Computed values

[DFT-PBE] Pt2STe (R3m), sheet, 4 layers (remark: doubtful): electron work function = 4.60 eV